HISS + transition-state theory with r2SCAN prefactors run on an O vacancy in amorphous InGaZnO4 (cooled at 270 K/ps), 168-atom sample no. 8 (remark: a learned potential made the glass; not checked against measurements; corrected for the glass's own relaxation) finished: common logarithm of the defect's effective diffusion coefficient in cm² s⁻¹, 100 °C, E_F = E_C, trapping at charge 0 included = -23.2, common logarithm of the defect's effective diffusion coefficient in cm² s⁻¹, 200 °C, E_F = E_C, trapping at charge 0 included = -18.7, common logarithm of the defect's effective diffusion coefficient in cm² s⁻¹, 300 °C, E_F = E_C, trapping at charge 0 included = -15.8, common logarithm of the defect's effective diffusion coefficient in cm² s⁻¹, 400 °C, E_F = E_C, trapping at charge 0 included = -13.7